* hydrogen–neon neutral-atom pair in isolation, lowest state found, referenced to the free atoms: scalar-relativistic CCSD(T) (remark: not checked against measurements) interaction energy at a separation of 1.2 Å 2.041 eV, interaction energy at a separation of 1.3 Å 1.520 eV, interaction energy at a separation of 1.4 Å 1.124 eV, interaction energy at a separation of 1.5 Å 0.825 eV, interaction energy at a separation of 1.6 Å 0.602 eV, interaction energy at a separation of 1.8 Å 0.314 eV
* wurtzite-type GaN with lithium substituted on 4.17% and silicon on 8.33% of the cation sites, no applied stress, one SQS realization with cell contents Ga42Si4Li2N48: r2SCAN+rVV10 average Born dynamical charge of Ga transverse to the c axis 2.64 e, mean Z*_zz of Ga (z ∥ c) 2.77 e, average Born dynamical charge of Si transverse to the c axis 3.15 e, mean Z*_zz of Si (z ∥ c) 3.28 e, average Born dynamical charge of Li transverse to the c axis 0.93 e, mean Z*_zz of Li (z ∥ c) 1.00 e
* gaseous HfCl2Br2⁻, doublet, anion of: dibromodichlorohafnium: ωB97X-D3(BJ) Hf–Cl interatomic distance (central atom to ligand) 2.408 Å, Hf–Br interatomic distance (central atom to ligand) 2.563 Å, ∠Br–Hf–Br 139 degrees, ∠Br–Hf–Cl 97 degrees, ∠Cl–Hf–Cl 139 degrees
* monoclinic hafnium oxide (#14), sodium substitutional on hafnium, q = -3, n_def = 1 × 10²⁰ cm⁻³, no scattering by free carriers: r2SCAN + T-matrix and Boltzmann transport (remark: this method missed its lab check on dopants that give free carriers; the defect's scattering is probably a little low; the host's anharmonic force constants fit less well than usual) avg. phonon-defect relaxation rate 1/τ_def (f = 1.5 THz) 6.4 ns⁻¹, avg. phonon-defect relaxation rate 1/τ_def (f = 2 THz) 20 ns⁻¹, avg. phonon-defect relaxation rate 1/τ_def (f = 3 THz) 70 ns⁻¹, avg. phonon-defect relaxation rate 1/τ_def (f = 4 THz) 88 ns⁻¹, avg. phonon-defect relaxation rate 1/τ_def (f = 6 THz) 110 ns⁻¹, avg. phonon-defect relaxation rate 1/τ_def (f = 8 THz) 120 ns⁻¹
* beta-ZrF4 (100), reaction Zr(acac)2* + F* + Hacac(g) → Zr(acac)3* + HF(g) at a top Zr atom (originally bonded to 6 F), lateral cell area of 1.54 nm²: RPBE//r2SCAN+rVV10 (remark: not checked against measurements; a state may be metastable; crowded by its periodic images) reaction energy of the ligand's uptake 1.80 eV
* ruthenium monosilicide (RuSi) (#221), jump of one host Ru atom into a neighboring Ru vacancy, hop length 2.91 Å, hop vector (1, 0, 0) in units of the lattice vectors a, b, c: DFT-r2SCAN (remark: not checked against measurements) migration barrier 4.03 eV
* the 180° domain wall on (10-10) in wurtzite Al0.833Sc0.083Y0.083N, the zigzag inversion boundary IDB*, one random arrangement of 216 sites: r2SCAN+rVV10 (remark: not checked against measurements) domain-wall energy 197 mJ/m², mean barrier for uniform one-step translation of the domain wall without kinks or nuclei 491 mJ/m²
* MeOH adsorbed on fluorinated rutile SnO2(110), with 4.7 terminal F and 4.7 bridging F per nm², not dissociated, surface concentration 0.78E14 cm-2: RPBE-D3//r2SCAN+rVV10 (remark: not checked against measurements; depends on the slab's thickness) E_ad (negative values indicate attraction to the surface) -0.43 eV
* Si36N22C28H54 model of a-SiCN:H at 39 at% H, reaction Si-N + HBr → Si-Br + H-N of one molecule with one Si-N bond, cleavage of one typical 1.77 Å bond between the attacked Si (bonded to 1 N, 3 C) and N (bonded to 3 Si, at 113° and 119° to the cleaved bond): r2SCAN+rVV10 (remark: the glass is a bond-switching model; the molecule is no longer intact at the start) ZPE(pre-reaction complex) − ZPE(free molecule) − ZPE(empty glass) 0.15 eV
* gas-phase dissociative electron attachment e⁻ + ZrF3(NMe2) → ZrF3 + NMe2⁻: ωB97M-V//ωB97X-D3(BJ) (remark: not checked against measurements) thermochemical threshold E_th(0 K) 3.38 eV
* orthorhombic (Pca2_1) Hf0.5Zr0.5O2(001) ferroelectric capacitor with Ti-terminated TiN(111) electrodes at zero bias, 10 cation planes thick, ordered alloy, rock-salt TiN strained to fit the film, abrupt single-domain model, polarization counted from cubic fluorite, planes counted from the interface that the polarization points away from: r2SCAN+rVV10 (remark: not checked against measurements; the film became distorted at an interface) average cation Bader charge in cation layer 7 2.67 e, average cation Bader charge in cation layer 8 2.63 e, average cation Bader charge in cation layer 9 2.54 e, average cation Bader charge in cation layer 10 1.96 e
* HCOOH adsorbed on hydroxylated wurtzite ZnO(10-10), with 3.0 terminal OH, 3.0 bridging OH and 3.0 H2O per nm², coverage 0.75 per nm², reacted: split into CHO2 (on Zn) and H (on O), 1 O-H bond opened: rev-vdW-DF2//r2SCAN+rVV10 (remark: not checked against measurements; other products may be lower) reactive chemisorption energy, gas-phase reference (negative = exothermic) -0.89 eV
* amorphous mixed oxide of indium, gallium and zinc in the atomic proportions 3:1:1, Zn atom (bonded to 4 O; 2.29 Å from the defect) at interstitial H (charge -1; as H on metal; nearest metals Zn at 1.7 Å, In at 1.9 Å, Zn at 2.3 Å, In at 2.7 Å and In at 3.3 Å): LAK on r2SCAN geometries (remark: such values missed their lab check; a learned potential made the glass; usually not the lowest form at this charge; includes a lasting rearrangement of the glass) ⁶⁷Zn C_Q 31.2 MHz
* gaseous HfCp, name: (cyclopentadienyl)hafnium: ωB97M-V//ωB97X-D3(BJ) (remark: not checked against measurements; more diffuse functions might bind the anion more) adiabatic electron affinity E_ea 0.23 eV, vertical detachment energy (VDE) of the anion 0.19 eV
* wurtzite GaN (P63mc), Ga on N's site, net spin 1 μB at charge +3 and 2 μB at charge +2, in a metastable form at charge +2: HISS (remark: one charge is never the lowest (negative U); such values missed their lab check) Franck–Condon energy E_FC in final charge state +3, from the ground-state geometry of initial charge state +2 0.98 eV, Franck–Condon energy E_FC in final charge state +2, from the ground-state geometry of initial charge state +3 1.58 eV
* wz-AlN with a cation-site Sc concentration of 50%, no applied stress, one SQS realization with cell contents Al24Sc24N48: DFT-r2SCAN unit-cell parameter a 3.377 Å, unit-cell parameter c 4.881 Å
* the gas-phase dissociative electron attachment e⁻ + MeSH → CH2SH + H⁻, parent molecule: methanethiol: PBE0-D3(BJ)//ωB97X-D3(BJ) (remark: not checked against measurements) thermochemical threshold E_th(0 K) 3.28 eV
* amorphous mixed oxide of indium, gallium and zinc in the atomic proportions 1:3:2, hydroxyl's H at interstitial H (charge +1): HSE06 on r2SCAN geometries (remark: such values missed their lab check, which had only other elements; a learned potential made the glass) unsigned quadrupolar coupling C_Q of the ²H nucleus, average of the 3 sites where its oxygen atom has bonds to 1 In and 2 Zn 0.256 MHz
* wurtzite-type Al0.67Sc0.33N with zinc substituted on 4.17% and titanium on 4.17% of the cation sites, no applied stress, one SQS realization with cell contents Al28Sc16Ti2Zn2N48: r2SCAN+rVV10 mean Al charge state from Bader partitioning, positive for electron loss 2.49 e, mean Sc charge state from Bader partitioning, positive for electron loss 1.88 e, mean Ti charge state from Bader partitioning, positive for electron loss 2.03 e, mean Zn charge state from Bader partitioning, positive for electron loss 1.08 e, mean N charge state from Bader partitioning, positive for electron loss -2.21 e
* gas-phase reaction Hf(CH3O)(MeCp)2(CH3) + HOSiH2OSiH2OH → Hf(OSiH2OSiH2OH)(CH3O)(MeCp)2 + CH4, second reactant: a molecular model of a pair of neighbouring silanols; surface modeled: silica: r2SCAN-D4//ωB97X-D3(BJ) (remark: not checked against measurements; a proton relay through the neighboring OH wasn't searched, and can be far lower) ΔH‡(298 K) relative to separated reactants on the singlet surface -5.0 kJ mol⁻¹
* amorphous Ta2O5 with 4.7 OH per 100 Å² of surface, reaction Ru(tmm)(CO)3 → Ru(tmm)(CO)2* + CO (Ru(tmm)(CO)3 = tricarbonyl(trimethylenemethane)ruthenium) at a full inhibitor layer of acetic acid (bound by AcOH + OH* → C2H3O2* + H2O; 3.9 per nm²), lateral cell area: 1.27 nm²: r2SCAN+rVV10 (remark: an unconfirmed saddle; one patch of a glass that a learned potential made; the reference layer relaxed to a lower form; the slab has a lower form) interatomic distance between the reacting ruthenium and oxygen atoms at the transition state 2.73 Å, interatomic distance between the reacting ruthenium and carbon atoms at the transition state 2.90 Å
* ruthenium aluminide (RuAl) (#221), vacancy-mediated migration of magnesium, on the Al sublattice, in a pair with one Al vacancy: RPBE on r2SCAN geometries (remark: the same calculation in r2SCAN missed its lab check; a structure wasn't relaxed in its final electronic state; an upper bound; the vacancy wasn't relaxed in its final electronic state) diffusion activation energy at constant vacancy concentration 2.86 eV
* substitution of C5H5N for H2O in aqueous [Co(H2O)6]²⁺ to form [Co(C5H5N)(H2O)5]²⁺, ligand, in any protonation state: pyridine: ωB97M-V/SMD//B3LYP-D4 with 12 explicit outer waters (remark: this method missed its lab check; the method's mean absolute error on like measurements is 1.8 log units) log₁₀ K_bind (25 °C) 5.2, standard molar Gibbs energy of reaction at 25 °C -29.9 kJ mol⁻¹
* gaseous AlH: PBE0-D3(BJ) R(Al-H), central atom-ligand 1.665 Å, IAO net atomic charge on the central aluminum atom 0.26 e, net atomic charge of the central aluminum atom by Bader partitioning 0.78 e